Simulation summary

Q: What does hybrid DFT (HSE06) give for Mn substituting for Co (site 2 of 2) in FeCo2NiSe6 (R3) (1 in 6)?
A: The mean density of states in a window of roughly ±0.4 eV centred on EF is 0.263 states/eV per atom, the spin polarization near the Fermi level is 47.73 %, the net magnetic moment of the simulation cell (spin only) is 10.89 μ_B and the largest atomic spin magnetic moment is 4.126 μ_B.